Simulation summary

gas-phase dissociation WEtCl5 → WEtCl4 + Cl | B2GP-PLYP-D3(BJ)//ωB97X-D3(BJ) (remark: not checked against measurements) | BDE(0 K) 2.11 eV
an extra Ru atom in hydrogenated amorphous silicon carbonitride (SiCN:H) with 39% H, charge +3, Fermi level at mid-gap, mean over cells' lowest sites | r2SCAN (remark: not checked against measurements; the glass is a bond-switching model; charge or spin leaves the guest in some cells; an electronic state is unsure; the glass settled further in some cells) | E_sol vs. bulk Ru 7.88 eV | solution energy with a gas-phase Ru atom as reference 1.61 eV
amorphous SiO₂ with a surface Si-CH₃ density of 4.1 nm⁻², etch step (*O)3Si(CH3) + HF(g) + NH3(g) → (*O)3SiF + CH4(g) + NH3(g) (HF replacing CH3, with NH3 as the proton's relay), reacting Si initially has nearest neighbors O at 1.62, 1.64 and 1.67 Å and C at 1.85 Å and loses its bond to the one at 1.85 Å, 1.45 nm² cell | r2SCAN+rVV10 (remark: not checked against measurements; may include the release of crowding strain; one patch of a glass that a learned potential made; one site of one small amorphous model) | E_rxn (non-interacting products minus non-interacting reactants) -1.70 eV | energy of reaction from infinitely separated reactants to surface-bound products prior to desorption -2.13 eV | ΔE for desorbing both volatile reaction products 0.43 eV
the gas-phase dissociation IrMeCl2⁺ → IrMeCl⁺ + Cl | ωB97M-V//ωB97X-D3(BJ) (remark: not checked against measurements; a ground state's spin is unsure) | ΔE of dissociation at 0 K 2.81 eV
bare (0001) face of ruthenium, reaction RuCpEt(CO)2 → Ru(C5H5)Et(CO)* + CO* (RuCpEt(CO)2 = dicarbonyl(cyclopentadienyl)(ethyl)ruthenium) at a full inhibitor layer of aniline (bound by aniline → C6H6N* + ½ H2; 1.9 per nm²), less one molecule per cell,, supercell area 1.57 nm², p_gas = 10 Pa | transition-state theory on optB88-vdW//r2SCAN+rVV10 (remark: not checked against measurements; with estimated vibrations) | log10(net TOF / s⁻¹) at 150 °C, without competing reactions 4.2 | log10(net TOF / s⁻¹) at 250 °C, without competing reactions 4.1 | log10(net TOF / s⁻¹) at 350 °C, without competing reactions 3.8
c-BN, H interstitial neighboring the H interstitial (Hᵢ–Hᵢ), ground-state configuration in each charge state | HSE06 (remark: the pair may not be bound; not checked against measurements) | charge-state transition level (+2/0) referenced to the VBM 1.95 eV | pressure coefficient of ε(+2/0) − E_V -2 meV/GPa | pressure derivative of the (+2/0) level depth below the conduction-band minimum 5 meV/GPa
initially unpassivated NiAl(110) with iodine adsorbed to an areal density of 13.0 atoms/nm², A = 0.92 nm² per surface cell | r2SCAN+rVV10 (remark: a rebuilt layer, which a real surface needn't reach) | Bader charge before modification (mean), lifted surface Ni bonded to 4 added I -1.80 e | final mean Bader charge on lifted surface Ni with 4 bonds to added I 0.53 e
transition state for HN(CH₃)₂ + cyclo[OSiH₂OSiH₂] → CH₃N(CH₃)SiH₂OSiH₂OH in the gas phase, singlet path; second reactant: a molecular model of a siloxane ring of two Si; surface modeled: silica | ωB97X-D3(BJ) | H···N separation in the bond undergoing cleavage 1.06 Å | Mayer bond order (MBO) of the H–N bond being broken 0.82 | Si···O separation in the bond undergoing cleavage 2.39 Å | Mayer bond order (MBO) of the Si–O bond being broken 0.28 | H-O distance (forming bond) 1.64 Å | Mayer's bond order for the nascent hydrogen-oxygen bond 0.17
TiN(111) covered by 2/3 ML O + 1/3 ML OH, both on the N sites that continue the bulk lattice, reacted HNMe2 (turned into C2H8N (with H from the slab, with no bond to the surface)), adsorbed at a surface density of 1.08 × 10¹⁴ per cm² | r2SCAN on r2SCAN+rVV10 geometries (remark: an idealized termination; other products may be lower) | work function after adsorption 2.12 eV
bare non-crystalline InGaZnO₄, intact adsorbed GaCl3, adsorbed at a surface density of 0.86 × 10¹⁴ per cm² | r2SCAN on r2SCAN+rVV10 geometries (remark: one small patch, and a learned potential made the glass; partly dissociated, with a bond stretched by over 18%) | ΔE_vac (adsorbate-covered minus adsorbate-free surface) 0.46 eV
amorphous Si₃N₄ slab bearing 4.3 NH₂ and 4.3 NH per square nanometer of surface, etch step (*N)3Si(NH2) + HF(g) → (*N)2SiF(NH2) + *NH (HF breaking the Si-N back bond, with a neighbouring group of the surface as the proton's relay), Si center with Si-N distances of 1.72, 1.75, 1.77 and 1.77 Å before reaction, 1.77 Å bond cleaved, 1.16 nm² simulation cell | r2SCAN+rVV10 (remark: its edge-sharing tetrahedra may be unusually reactive; one patch of a glass that a learned potential made; one site of one small amorphous model; the surface is metastable, as it has a lower form) | shift in the cell's outward dipole moment in the adsorbed-product state, referenced to the surface before the step -0.14 e Å
hydroxylated monoclinic ZrO2(-111), with 4.5 bridging OH per nm², HfCl4 adsorbed on a full inhibitor layer of ethanol (bound by EtOH + OH* → C2H5O* + H2O; 4.5 per nm²), 1.33 nm² cell | optB88-vdW//r2SCAN+rVV10 (remark: not checked against measurements) | molecular ΔE_ads (negative for binding) -0.55 eV